The initial uptake of tetrakis(dimethylamido)zirconium after the inhibitor bis(dimethylamino)dimethylsilane (100 Pa; a layer with a one-molecule gap in each cell wherever it stays) on bare TiN(100) versus hydroxylated monoclinic ZrO2(-111), with 4.5 bridging OH per nm² (precursor pressure of 10 Pa) was studied in transition-state theory on rev-vdW-DF2//r2SCAN+rVV10 (no better than guessing on published processes) (remark: this method missed its lab check on sticking probabilities; first steps on ideal surfaces, not a film's selectivity; this approach missed its lab check on selectivity; uptake on TiN(100) may be too high), where its log10 of the uptake rate ratio, TiN(100) versus ZrO$_{2}$, 150 °C equals 0.4.
Within LAK on r2SCAN geometries, Si3Ge (P-4m2) with Sn on 2.08% of the Si sites (7.5×10²⁰ cm⁻³) (ordered alloy, periodic array of neutral dopants, site beside 2 Si and 2 Ge, at the undoped r2SCAN lattice, site symmetry mm2, no spin-orbit coupling) (remark: not checked against measurements; another form is close in energy, and other methods may prefer it) is found to have an energy of the conduction valley at 0.33 of the way from Γ to Z relative to the band edge (undoped host) of 0.156 eV and a change on doping in the energy of the conduction valley at 0.33 of the way from Γ to Z relative to the band edge of -0.001 eV.